Within r²SCAN, CrNi2Al3 (P4/mmm) (-2% biaxial strain in the (001) plane) (remark: not the ground state) is found to have a volume of 12.3 Å³ per atom.